parallel bilayer of GaSe-type AlSe on SnS2 sliding from AbC AbbA to AbC BccB stacking, sites lettered from the bottom, anions in capitals, strained to a common lattice by optB86b-vdW (remark: not checked against measurements) -> lattice parameter a 3.710 Å, Δ(V_vac,top − V_vac,bottom) -20.1 mV, switchable 2D polarization (half the absolute change in out-of-plane dipole moment per unit area) 0.089 pC/m
6-layer stack of BN in Ab Bc Ca Bc Ab Bc stacking, sites lettered from the bottom, anions in capitals by r2SCAN+rVV10 -> lattice parameter fixed to that of the isolated monolayer 2.498 Å, electrostatic potential step Δφ across the slab (vacuum above minus below) 114.6 mV, 2D polarization Pz (+z upward, normal to the layers) 1.015 pC/m
6-layer WS2 in AbA BcB AbA CaC AbA BcB stacking, sites lettered from the bottom, anions in capitals by optB86b-vdW (remark: not checked against measurements) -> lattice parameter fixed to that of the isolated monolayer 3.168 Å, electrostatic potential step Δφ across the slab (vacuum above minus below) -57.3 mV, 2D polarization Pz (+z upward, normal to the layers) -0.507 pC/m
ZrSSe over PtSe2 (S, Zr and Se planes from the bottom up) under AbC AcB-to-AbC BaC sliding, sites lettered from the bottom, anions in capitals, strained to a common lattice by optB86b-vdW (remark: not checked against measurements) -> lattice parameter a 3.709 Å, Δ(V_vac,top − V_vac,bottom) -108.2 mV, switchable 2D polarization (half the absolute change in out-of-plane dipole moment per unit area) 0.479 pC/m
bilayer of GaSe-type GaInSe2 (Se-Ga-In-Se from the bottom) on SnSe2 sliding from AbC AbbA to AbC BccB stacking, sites lettered from the bottom, anions in capitals, strained to a common lattice by rev-vdW-DF2 (remark: not checked against measurements) -> lattice parameter a 3.871 Å, Δ(V_vac,top − V_vac,bottom) 12.4 mV, switchable 2D polarization (half the absolute change in out-of-plane dipole moment per unit area) 0.055 pC/m
parallel bilayer of GaSe-type InS on ZrSe2 sliding from AbC AbbA to AbC BccB stacking, sites lettered from the bottom, anions in capitals, strained to a common lattice by r2SCAN+rVV10 (remark: not checked against measurements) -> lattice parameter a 3.824 Å, in-plane strain εxx = εyy of the ZrSe2 layer 0.86 %, biaxial strain of the GaSe-type InS layer -0.83 %, Δ(V_vac,top − V_vac,bottom) -35.8 mV, switchable 2D polarization (half the absolute change in out-of-plane dipole moment per unit area) 0.159 pC/m, interlayer binding energy (in AbC AbbA stacking) 16.14 meV/Å²
bilayer of BiTeBr (Te-Bi-Br from the bottom) on BiTeBr (Br-Bi-Te from the bottom) sliding from AcB CbA to AcB AcB stacking, sites lettered from the bottom, anions in capitals by rev-vdW-DF2 (remark: not checked against measurements) -> lattice parameter fixed to that of the isolated monolayer 4.279 Å
CuInP2S6-type monolayer of CuInP2Se6, at -1% biaxial strain, relaxed from a polar start, dipole pointing up by r2SCAN+rVV10 (remark: not checked against measurements) -> lattice parameter a 6.351 Å, distance between the top and bottom atomic planes 3.52 Å, 2D polarization Pz (+z upward, normal to the layers) 3.33 pC/m, ΔV (vacuum above minus vacuum below) 0.376 V, mean in-plane 2D stress, tensile-positive convention -0.95 N/m